{"formula": "the reaction CCHCH2CHC* → CCHCHCHC* + H* on Pt(111)", "xc": "harmonic transition-state theory on optB88-vdW//rev-vdW-DF2", "remark": "the same calculation in rev-vdW-DF2 missed its lab check on barriers", "200 °C forward rate constant, log10(k/s⁻¹)": 2.2, "300 °C forward rate constant, log10(k/s⁻¹)": 4.1, "400 °C forward rate constant, log10(k/s⁻¹)": 5.5, "base-10 logarithm of the per-site reverse rate constant in s⁻¹ at 300 °C and unit coverages": 2.4}
{"formula": "(Y, Ta) co-doped BaZrO3 perovskite (1 Y and 1 Ta on Zr sites per 8 f.u.)", "case": "lowest arrangement found, stress-free, space group P4/m, pseudocubic axes a ≤ b ≤ c", "xc": "LDA", "remark": "the same calculation in r2SCAN+rVV10 missed its lab check", "soft-mode frequency along the a axis [cm⁻¹]": 98, "soft-mode frequency ωs in the b direction [cm⁻¹]": 98, "polar soft-mode frequency ωSM along c [cm⁻¹]": 130, "fractional soft-mode contribution to ε_ion along a": 0.32, "soft-mode dielectric strength normalised to the sum over all polar phonons (E ∥ b)": 0.32, "ratio of the soft-mode dielectric strength to the ionic permittivity along c": 0.32}